Crystal & Space group & System & Method & Remark & Result \\
\hline
Li$_{3}$PbMnO$_{6}$ & P1, triclinic & - & r²SCAN & - & VB1–VB2 splitting in the spin channel of the VBM 0.16 eV \\
Ba12CaAu6 & Im-3 & 197Au Mössbauer spectrum & r²SCAN & - & quadrupole splitting ΔE$_{Q}$ of Au 2.12 mm/s; V$_{zz}$ at the Au nucleus 19.8 ×10²¹ V/m²; quadrupole asymmetry parameter for gold 0.21 \\
LaY$_{2}$Mg$_{3}$Ir$_{3}$ & Amm2, orthorhombic & - & r²SCAN & - & quadrupole asymmetry parameter for lanthanum 0.54 \\
BaErCuS$_{3}$ & Cmcm, orthorhombic & - & GW (G₀W₀@r2SCAN) & 4f levels left out & calculated band gap E$_{g}$ 2.5 eV \\
a-As$_{12}$S$_{12}$Sb$_{25}$Se$_{51}$ & - & - & r2SCAN with HSE06's shift & - & calculated Tauc-plot optical bandgap 1.531 eV; refractive index (1550 nm) 2.956 \\
ZnAl$_{1.75}$V$_{0.25}$O$_{4}$ & I4$_{1}$/amd, tetragonal & disordered solid solution & r2SCAN+U & - & E$_{f}$ -2.9 eV/atom \\
Sr$_{2}$Al & C2/m, monoclinic & - & r²SCAN & - & average volume per atom 42 A^3/atom \\
ScP$_{3}$O$_{9}$ & Cc, monoclinic & - & r²SCAN & - & RMS atomic displacement (O, a axis, 298 K) 0.108 Å; square root of the b-axis mean-square displacement of O at 298 K 0.115 Å; rms vibrational amplitude of oxygen in the c direction at 298 K 0.112 Å \\
NaCa$_{3}$RuO$_{6}$ & R-3c, rhombohedral & - & r2SCAN + SOC & - & magnetic anisotropy energy density 0.15 MJ/m³ \\
Sc$_{4}$MgCu$_{2}$Au & R-3m, rhombohedral & 197Au Mössbauer parameters & r²SCAN & - & quadrupole splitting ΔE$_{Q}$ of Au 0.90 mm/s; V$_{zz}$ at the Au nucleus 8.48 ×10²¹ V/m²; quadrupole asymmetry parameter for gold 0.00 \\
Pt2IrTe6 & P-31m & - & r2SCAN+rVV10 & - & V$_{zz}$ at the Pt nucleus 8.96 ×10²¹ V/m²; quadrupole asymmetry parameter for platinum 0.00; V$_{zz}$ at the Ir nucleus 9.68 ×10²¹ V/m²; quadrupole asymmetry parameter for iridium 0.00; magnitude of e²qQ/h at the Ir site 191 MHz; position of the highest-frequency peak in the iridium NQR spectrum 95.5 MHz \\
Ni6Rh2Pt & C2/m & - & r2SCAN + SOC & - & m$_{orb}$(Rh) for M ∥ [0.72 0 1] 0.061 Bohr magnetons; m$_{orb}$(Pt) for M ∥ [0.72 0 1] 0.120 Bohr magnetons; orbital magnetic moment of rhodium with spins along the b axis 0.064 Bohr magnetons; orbital magnetic moment of platinum with spins along the b axis 0.123 Bohr magnetons \\
KNa(O2)2 & P2/c & - & r²SCAN & - & VB1–VB2 splitting in the spin channel of the VBM 0.00 eV \\
ScO & P6$_{3}$/m, hexagonal & - & r²SCAN & - & electron population outside the atomic regions per formula unit 0.03 \\
R-3m Bi2Te3(0001) on Pm-3m KMgF3(110) & - & - & r2SCAN+rVV10 with HSE06 band edges & - & E$_{v}$(Bi$_{2}$Te$_{3}$) - E$_{v}$(KMgF$_{3}$) 5.30 eV; E$_{c}$(Bi$_{2}$Te$_{3}$) - E$_{c}$(KMgF$_{3}$) -4.41 eV \\
ZrAgAu & Imm2, orthorhombic & - & r²SCAN & - & V$_{zz}$ at the Au nucleus 4.76 ×10²¹ V/m²; quadrupole asymmetry parameter for gold 0.80; magnitude of e²qQ/h at the Au site 62.9 MHz; position of the highest-frequency peak in the gold NQR spectrum 34.6 MHz \\
Sr$_{4}$PSe$_{2}$ & Cmcm, orthorhombic & - & r2SCAN+rVV10 & - & average volume per atom 32 A^3/atom \\
Ba$_{3}$Se$_{2}$S & P-3m1, trigonal & p-type transport & HSE06 + SOC & - & max. power factor/τ (Seebeck magnitude ≥ 100 μV/K, T = 300 K) 10 ×10¹⁰ W/(m K² s) \\
Pmn21 Cu2HgSiSe4(010) on R-3m Bi2Te3(0001) & - & - & r2SCAN+rVV10 with HSE06 band edges & - & E$_{v}$(Cu$_{2}$HgSiSe$_{4}$) - E$_{v}$(Bi$_{2}$Te$_{3}$) -0.20 eV; E$_{c}$(Cu$_{2}$HgSiSe$_{4}$) - E$_{c}$(Bi$_{2}$Te$_{3}$) 0.72 eV \\
MnCu$_{4}$Sn & F-43m, cubic & - & r2SCAN + SOC & - & magnetic anisotropy energy density -0.21 MJ/m³; MAE -0.11 meV per magnetic atom \\
CdZn$_{3}$O$_{4}$ & Pmn2$_{1}$, orthorhombic & Ni-on-Zn substitution, 2a site at x = 0, y = 0.82, z = 0.5, growth conditions giving the lowest defect formation energy & r2SCAN with HSE06 band edges & further charges may be stable & defect formation energy of the +2 charge state for E$_{F}$ at the valence band edge 0.13 eV \\
CuAl2Si2O7F2 & Pnma & neutral Si vacancy, Si-rich & r²SCAN & ends as Cu on Si's site, 4.7 Å from a vacancy of Cu & E$_{form}$ 14.3 eV \\
Zr$_{8}$CoNi$_{2}$ & I4/mmm, tetragonal & - & r²SCAN & - & electron population outside the atomic regions per formula unit 0.23 \\
RaAuF$_{6}$ & P-1, triclinic & - & r²SCAN & - & V$_{zz}$ at the Au nucleus -25.5 ×10²¹ V/m²; quadrupole asymmetry parameter for gold 0.09; magnitude of e²qQ/h at the Au site 337 MHz; position of the highest-frequency peak in the gold NQR spectrum 169 MHz \\
SrRuIrGa$_{2}$ & I-4m2, tetragonal & - & r²SCAN & - & V$_{zz}$ at the Ir nucleus 19.7 ×10²¹ V/m²; quadrupole asymmetry parameter for iridium 0.00; magnitude of e²qQ/h at the Ir site 389 MHz; position of the highest-frequency peak in the iridium NQR spectrum 195 MHz \\
MgCr$_{4}$O$_{8}$ & R-3m, rhombohedral & - & HSE06 & - & maximum magnitude of the atomic-sphere moment μ(Cr) 2.59 Bohr magnetons; maximum magnitude of the atomic-sphere moment μ(O) 0.23 Bohr magnetons \\
Gd2IrPb & P4/mmm & - & r²SCAN & - & V$_{zz}$ at the Ir nucleus 4.88 ×10²¹ V/m²; quadrupole asymmetry parameter for iridium 0.00 \\
EuGa$_{2}$As$_{2}$O$_{7}$ & R32, rhombohedral & - & r2SCAN+U & - & Curie point 0.56 K; T$_{ord}$ (mean field) 0.93 K; Weiss constant θ 0.93 K; bandwidth of the spin-wave dispersion 0.10 meV; spin-wave stiffness coefficient 0.21 meV Å²; exchange stiffness coefficient 0.00 pJ/m \\
Sr$_{3}$SeO$_{6}$ & P2$_{1}$/c, monoclinic & p-type transport & r2SCAN + SOC & The holes are so heavy that they may hop rather than move in bands, which the calculation assumes & maximum PF/τ at 300 K 9.5 ×10¹⁰ W/(m K² s); maximum PF/τ at 600 K 12 ×10¹⁰ W/(m K² s) \\
Ca$_{2}$PtGa$_{2}$ & C2/m, monoclinic & - & r²SCAN & - & V$_{zz}$ at the Pt nucleus 17.3 ×10²¹ V/m²; quadrupole asymmetry parameter for platinum 0.12 \\
Bi$_{2}$Te$_{3}$ & Fmm2, orthorhombic & p-type transport & HSE06 + SOC & - & Seebeck coefficient (1e+19 cm⁻³ doping, 900 K) -23 μV K⁻¹ \\
monoclinic ZrO2 & P21/c & Ca on Zr's site next to N on O's site & r²SCAN & Ca_Zr–N_O(-1) is lower with its parts further apart & metastable transition level ε(-/2-) measured from the VBM 1.65 eV \\